compound; symmetry; method; result
Mn₈MoZr₃; #1; DFT-r2SCAN; "field gradient Vzz (Mo) 3.15 ×10²¹ V/m²; field gradient's asymmetry (Mo) 0.31; quadrupole coupling size (Mo) 1.68 MHz; highest NQR line (Mo) 0.494 MHz"
Cs2NaCuCl6; Fm-3m; r²SCAN+rVV10; "field gradient Vzz (Cs) -0.013 ×10²¹ V/m²; field gradient's asymmetry (Cs) 0.00; quadrupole coupling size (Cs) 0.0011 MHz; highest NQR line (Cs) 0.0002 MHz; field gradient Vzz (Na) 0.00 ×10²¹ V/m²; field gradient Vzz (Cu) 0.02 ×10²¹ V/m²"
Cs₁₀STe₄; #87; r²SCAN+rVV10; "field gradient Vzz (Te) 0.68 ×10²¹ V/m²; field gradient's asymmetry (Te) 0.87; field gradient Vzz (S) 0.041 ×10²¹ V/m²; field gradient's asymmetry (S) 0.00; quadrupole coupling size (S) 0.068 MHz; highest NQR line (S) 0.034 MHz"
perovskite O₃ScY; -; DFT-r2SCAN; "field gradient Vzz (Y) -9.49 ×10²¹ V/m²; field gradient's asymmetry (Y) 0.75; field gradient Vzz (Sc) 1.53 ×10²¹ V/m²; field gradient's asymmetry (Sc) 0.90; quadrupole coupling size (Sc) 8.13 MHz; highest NQR line (Sc) 1.59 MHz"
LiMgPd₄Sn₂; #166; DFT-r2SCAN; "field gradient Vzz (Li) 0.00 ×10²¹ V/m²; field gradient Vzz (Mg) -0.04 ×10²¹ V/m²; field gradient's asymmetry (Mg) 0.00; quadrupole coupling size (Mg) 0.211 MHz; highest NQR line (Mg) 0.063 MHz; field gradient Vzz (Sn) 0.67 ×10²¹ V/m²"
AlScZnZr; #99; DFT-r2SCAN; "field gradient Vzz (Al) -1.06 ×10²¹ V/m²; field gradient's asymmetry (Al) 0.00; quadrupole coupling size (Al) 3.76 MHz; highest NQR line (Al) 1.13 MHz"
As₃NaO₁₂Sn₂; #167; DFT-r2SCAN; "field gradient Vzz (As) 2.08 ×10²¹ V/m²; field gradient's asymmetry (As) 0.32; quadrupole coupling size (As) 15.7 MHz; highest NQR line (As) 7.97 MHz"
Ir₄MgSnZn₂; #123; DFT-r2SCAN; "field gradient Vzz (Mg) -0.11 ×10²¹ V/m²; field gradient's asymmetry (Mg) 0.00; quadrupole coupling size (Mg) 0.539 MHz; highest NQR line (Mg) 0.162 MHz; field gradient Vzz (Sn) 1.64 ×10²¹ V/m²; field gradient's asymmetry (Sn) 0.00"
Cl₆NaRbZr; #163; r²SCAN+rVV10; "field gradient Vzz (Rb) -0.75 ×10²¹ V/m²; field gradient's asymmetry (Rb) 0.00; quadrupole coupling size (Rb) 2.43 MHz; highest NQR line (Rb) 1.21 MHz; field gradient Vzz (Na) 0.19 ×10²¹ V/m²; field gradient's asymmetry (Na) 0.00"
BaKPb₄; #216; DFT-r2SCAN; "field gradient Vzz (K) 0.00 ×10²¹ V/m²; field gradient Vzz (Ba) 0.00 ×10²¹ V/m²; field gradient Vzz (Pb) 27.1 ×10²¹ V/m²; field gradient's asymmetry (Pb) 0.00"
CaMn₄O₁₃Sr₆; #4; r²SCAN+U; "field gradient Vzz (Ca) -1.69 ×10²¹ V/m²; field gradient's asymmetry (Ca) 0.49; quadrupole coupling size (Ca) 1.67 MHz; highest NQR line (Ca) 0.348 MHz"
LuTaB4; Immm; DFT-r2SCAN; "field gradient Vzz (Lu) 9.28 ×10²¹ V/m²; field gradient's asymmetry (Lu) 0.04; quadrupole coupling size (Lu) 783 MHz; highest NQR line (Lu) 168 MHz; field gradient Vzz (Ta) 11.1 ×10²¹ V/m²; field gradient's asymmetry (Ta) 0.26"
Ca₅In₃; #189; DFT-r2SCAN; "field gradient Vzz (In) -12.5 ×10²¹ V/m²; field gradient's asymmetry (In) 0.97; quadrupole coupling size (In) 233 MHz; highest NQR line (In) 35.6 MHz"
Ba₆Cu₂N; #14; DFT-r2SCAN; "field gradient Vzz (Cu) 3.70 ×10²¹ V/m²; field gradient's asymmetry (Cu) 0.34; quadrupole coupling size (Cu) 19.7 MHz; highest NQR line (Cu) 10.0 MHz; field gradient Vzz (N) -0.54 ×10²¹ V/m²; field gradient's asymmetry (N) 0.68"
HIPaSe; #160; r²SCAN+rVV10; "field gradient Vzz (H) -0.43 ×10²¹ V/m²; field gradient's asymmetry (H) 0.00; quadrupole coupling size (H) 0.030 MHz; highest NQR line (H) 0.022 MHz; field gradient Vzz (Se) 3.05 ×10²¹ V/m²; field gradient's asymmetry (Se) 0.00"
CMgNi₂Ru; #123; DFT-r2SCAN; "field gradient Vzz (Mg) 1.26 ×10²¹ V/m²; field gradient's asymmetry (Mg) 0.00; quadrupole coupling size (Mg) 6.07 MHz; highest NQR line (Mg) 1.82 MHz; field gradient Vzz (Ni) 4.65 ×10²¹ V/m²; field gradient's asymmetry (Ni) 0.57"
La2Ni3Sn5; Ibam; DFT-r2SCAN; "field gradient Vzz (La) 1.78 ×10²¹ V/m²; field gradient's asymmetry (La) 0.49; quadrupole coupling size (La) 8.88 MHz; highest NQR line (La) 1.86 MHz"
CrFeP; #62; DFT-r2SCAN; "field gradient Vzz (P) 2.13 ×10²¹ V/m²; field gradient's asymmetry (P) 0.97"
CaIn₆Y₅; #71; DFT-r2SCAN; "field gradient Vzz (Ca) -0.43 ×10²¹ V/m²; field gradient's asymmetry (Ca) 0.70; quadrupole coupling size (Ca) 0.429 MHz; highest NQR line (Ca) 0.087 MHz"
CoHf₄; #87; DFT-r2SCAN; "field gradient Vzz (Hf) 9.37 ×10²¹ V/m²; field gradient's asymmetry (Hf) 0.72; quadrupole coupling size (Hf) 764 MHz; highest NQR line (Hf) 155 MHz; field gradient Vzz (Co) -1.46 ×10²¹ V/m²; field gradient's asymmetry (Co) 0.76"
As₂CuSb; #122; r²SCAN+rVV10; "field gradient Vzz (Cu) 0.09 ×10²¹ V/m²; field gradient's asymmetry (Cu) 0.00; quadrupole coupling size (Cu) 0.488 MHz; highest NQR line (Cu) 0.244 MHz; field gradient Vzz (Sb) -0.55 ×10²¹ V/m²; field gradient's asymmetry (Sb) 0.00"
BaLaLiS₃; #62; DFT-r2SCAN; "field gradient Vzz (Li) 0.111 ×10²¹ V/m²; field gradient's asymmetry (Li) 0.32; quadrupole coupling size (Li) 0.107 MHz; highest NQR line (Li) 0.055 MHz; field gradient Vzz (Ba) 2.58 ×10²¹ V/m²; field gradient's asymmetry (Ba) 0.05"
Li₂NpTe₄Y; #10; r²SCAN+rVV10; "field gradient Vzz (Y) -0.49 ×10²¹ V/m²; field gradient's asymmetry (Y) 0.05"
Al₂As₄Ba₂Ca; #12; r²SCAN+rVV10; "field gradient Vzz (Ba) -2.99 ×10²¹ V/m²; field gradient's asymmetry (Ba) 0.05; quadrupole coupling size (Ba) 17.1 MHz; highest NQR line (Ba) 8.54 MHz; field gradient Vzz (Ca) 3.81 ×10²¹ V/m²; field gradient's asymmetry (Ca) 0.03"
TlMnIBr2; P21/m; r²SCAN+U+rVV10; "field gradient Vzz (I) 20.2 ×10²¹ V/m²; field gradient's asymmetry (I) 0.43; quadrupole coupling size (I) 335 MHz; highest NQR line (I) 97.3 MHz"
CMgMnY₂; #123; DFT-r2SCAN; "field gradient Vzz (Mn) -16.3 ×10²¹ V/m²; field gradient's asymmetry (Mn) 0.00; quadrupole coupling size (Mn) 130 MHz; highest NQR line (Mn) 39.0 MHz; field gradient Vzz (C) -1.31 ×10²¹ V/m²; field gradient's asymmetry (C) 0.00"
OSr; #194; DFT-r2SCAN; "field gradient Vzz (Sr) -1.59 ×10²¹ V/m²; field gradient's asymmetry (Sr) 0.00; quadrupole coupling size (Sr) 11.7 MHz; highest NQR line (Sr) 1.95 MHz; field gradient Vzz (O) -0.71 ×10²¹ V/m²; field gradient's asymmetry (O) 0.00"
GdMgPt; #189; DFT-r2SCAN; "field gradient Vzz (Gd) 4.34 ×10²¹ V/m²; field gradient's asymmetry (Gd) 0.40; quadrupole coupling size (Gd) 133 MHz; highest NQR line (Gd) 68.3 MHz; field gradient Vzz (Mg) 0.68 ×10²¹ V/m²; field gradient's asymmetry (Mg) 0.76"
As₂K₃NbO₉; #62; DFT-r2SCAN; "field gradient Vzz (Nb) 0.88 ×10²¹ V/m²; field gradient's asymmetry (Nb) 0.74; quadrupole coupling size (Nb) 6.81 MHz; highest NQR line (Nb) 1.08 MHz"
Ba3GeO; Imma; r²SCAN+rVV10; "field gradient Vzz (Ge) 0.59 ×10²¹ V/m²; field gradient's asymmetry (Ge) 0.06; quadrupole coupling size (Ge) 2.79 MHz; highest NQR line (Ge) 0.465 MHz; field gradient Vzz (O) 0.73 ×10²¹ V/m²; field gradient's asymmetry (O) 0.46"
S₂SeSiY₄; #10; DFT-r2SCAN; "field gradient Vzz (Si) 0.15 ×10²¹ V/m²; field gradient's asymmetry (Si) 0.68; field gradient Vzz (Se) -2.63 ×10²¹ V/m²; field gradient's asymmetry (Se) 0.93"
AsPt₆SiSr₂; #166; DFT-r2SCAN; "field gradient Vzz (Sr) -4.13 ×10²¹ V/m²; field gradient's asymmetry (Sr) 0.00; quadrupole coupling size (Sr) 30.5 MHz; highest NQR line (Sr) 5.08 MHz; field gradient Vzz (Si) -4.49 ×10²¹ V/m²; field gradient's asymmetry (Si) 0.00"